Crystal	Symmetry	Method	Result
SnHf4C2S	P-6m2	r2SCAN	heat of formation -1.2 eV atom⁻¹
EuSnP2O8	C2/m	r2SCAN	resistivity–mean free path product along the worst axis 684 ×10⁻¹⁶ Ω m²; spin polarization of the current 41 %
C11H18N4O2S2	P-1	r2SCAN+rVV10	number of electrons in occupied 2p states per N atom 2.9; centre of gravity of the occupied N 2p states with respect to the top of the valence band -5.36 eV; number of electrons in occupied 3p states per S atom 4.0; centre of gravity of the occupied S 3p states with respect to the top of the valence band -2.47 eV
Sb2Te	Cmcm	r2SCAN+rVV10	imaginary part of the interband dielectric function at 0.5 eV 200; imaginary part of the interband dielectric function at 0.75 eV 101; imaginary part of the interband dielectric function at 1 eV 72; imaginary part of the interband dielectric function at 1.25 eV 38; imaginary part of the interband dielectric function at 1.5 eV 24; imaginary part of the interband dielectric function at 2 eV 11
BaSF	C2/m	r2SCAN	single-crystal elastic constant C46 -5.3 GPa
ZnZr4	I4/m	r2SCAN	nearest-neighbour spacing d(Zr–Zr) 2.97 Å; nearest-neighbour bond length d(Zr–Zn) 2.98 Å
Rb3U2NpO9	P-3m1	r2SCAN+U	nearest-neighbour bond length d(Np–O) 2.16 Å; nearest-neighbour bond length d(U–O) 2.17 Å; nearest-neighbour bond length d(Rb–O) 3.06 Å
Sb5Se	Imm2	r2SCAN+rVV10	reflectance at a wavelength of 450 nm 78 %; reflectance at a wavelength of 550 nm 80 %; reflectance at a wavelength of 633 nm 81 %; reflectance at a wavelength of 650 nm 81 %
CoZnBi2O6	R3	HSE06	calculated band-gap energy 0.9 eV
Sn2ZnMg2	Ibam	r2SCAN	absorption cross section per unit volume of a small sphere in water from 400 to 700 nm 8.8 μm²/μm³; absorption cross section per unit volume of a small sphere in water from 700 to 1350 nm 4.8 μm²/μm³
RuVP	P-62m	r2SCAN	heat of formation -0.8 eV atom⁻¹
BaAlB4O8(OH)·H2O	C2/c	r2SCAN shifted to the HSE06 gap	refractive index extrapolated to infinite wavelength 1.58; ion-clamped dielectric constant 2.49; index of refraction at 589 nm 1.59; static electronic birefringence 0.052; birefringence (λ = 589 nm) 0.054; constringence 79